Simulation summary

| Formula | Space group | Method | Calculated energy band gap [eV] |
|---|---|---|---|
| CaGeN2 | I-42d, no. 122 | DD-r2SCANH with spin-orbit coupling | 4.7 |